First-principles data

| Formula | Symmetry | Theory | Result |
|---|---|---|---|
| PdNb4S8 | P63/mmc | DFT-r2SCAN | free-carrier plasma frequency 1.99 eV; rms band velocity at the Fermi level 2.05 ×10⁵ m/s; ρλ 26.7 ×10⁻¹⁶ Ω m²; ħω_p,min 1.90 eV; maximum plasma energy ħω_p 2.14 eV; ρλ along the most favorable axis 23.3 ×10⁻¹⁶ Ω m² |
| Ba2PdPt3 | R-3m | DFT-r2SCAN | free-carrier plasma frequency 2.47 eV; rms band velocity at the Fermi level 4.23 ×10⁵ m/s; ρλ 37.2 ×10⁻¹⁶ Ω m²; ħω_p,min 1.81 eV; maximum plasma energy ħω_p 2.74 eV; ρλ along the most favorable axis 31.4 ×10⁻¹⁶ Ω m² |
| Fe4Rh5Cu | P4/mmm | DFT-r2SCAN | free-carrier plasma frequency 4.98 eV; rms band velocity at the Fermi level 5.81 ×10⁵ m/s; ρλ 15.5 ×10⁻¹⁶ Ω m²; ħω_p,min 4.58 eV; maximum plasma energy ħω_p 5.17 eV; ρλ along the most favorable axis 13.1 ×10⁻¹⁶ Ω m² |
| Nb2V4Ga3N3 | C2/c | DFT-r2SCAN | free-carrier plasma frequency 1.97 eV; rms band velocity at the Fermi level 2.07 ×10⁵ m/s; ρλ 28.4 ×10⁻¹⁶ Ω m²; ħω_p,min 1.19 eV; maximum plasma energy ħω_p 2.29 eV; ρλ along the most favorable axis 21.5 ×10⁻¹⁶ Ω m² |
| Ti6NiCu | I4/mmm | DFT-r2SCAN | free-carrier plasma frequency 2.19 eV; rms band velocity at the Fermi level 2.00 ×10⁵ m/s; ρλ 22.9 ×10⁻¹⁶ Ω m²; ħω_p,min 2.03 eV; maximum plasma energy ħω_p 2.27 eV; ρλ along the most favorable axis 21.6 ×10⁻¹⁶ Ω m² |
| Hf8Ni21 | P-1 | DFT-r2SCAN | free-carrier plasma frequency 1.79 eV; rms band velocity at the Fermi level 1.57 ×10⁵ m/s; ρλ 26.4 ×10⁻¹⁶ Ω m²; ħω_p,min 1.67 eV; maximum plasma energy ħω_p 1.92 eV; ρλ along the most favorable axis 22.9 ×10⁻¹⁶ Ω m² |
| U3Ni2P4 | C2/m | DFT-r2SCAN | free-carrier plasma frequency 1.85 eV; rms band velocity at the Fermi level 1.79 ×10⁵ m/s; ρλ 28.2 ×10⁻¹⁶ Ω m²; ħω_p,min 1.70 eV; maximum plasma energy ħω_p 2.05 eV; ρλ along the most favorable axis 25.2 ×10⁻¹⁶ Ω m² |
| ZrAu2 | I4/mmm | DFT-r2SCAN | free-carrier plasma frequency 2.64 eV; rms band velocity at the Fermi level 3.75 ×10⁵ m/s; ρλ 30.5 ×10⁻¹⁶ Ω m²; ħω_p,min 2.25 eV; maximum plasma energy ħω_p 2.81 eV; ρλ along the most favorable axis 26.7 ×10⁻¹⁶ Ω m² |
| MnGaRhO6 | P42nm | r2SCAN+U | free-carrier plasma frequency 0.19 eV; rms band velocity at the Fermi level 1.00 ×10⁵ m/s; ħω_p,min 0.16 eV; maximum plasma energy ħω_p 0.20 eV; current spin polarisation P 94 % |
| Sc2Pt2In | P4/mbm | DFT-r2SCAN | free-carrier plasma frequency 3.79 eV; rms band velocity at the Fermi level 4.51 ×10⁵ m/s; ρλ 17.1 ×10⁻¹⁶ Ω m²; ħω_p,min 3.39 eV; maximum plasma energy ħω_p 4.48 eV; ρλ along the most favorable axis 12.2 ×10⁻¹⁶ Ω m² |
| Y6ZnTe3S2 | C2/m | r2SCAN+rVV10 | free-carrier plasma frequency 2.95 eV; rms band velocity at the Fermi level 4.88 ×10⁵ m/s; ρλ 28.5 ×10⁻¹⁶ Ω m²; ħω_p,min 2.10 eV; maximum plasma energy ħω_p 3.37 eV; ρλ along the most favorable axis 21.9 ×10⁻¹⁶ Ω m² |
| Cu3CrS4 | P-43m | DFT-r2SCAN | free-carrier plasma frequency 1.51 eV; rms band velocity at the Fermi level 2.42 ×10⁵ m/s; ρλ 52.7 ×10⁻¹⁶ Ω m²; current spin polarisation P 100 % |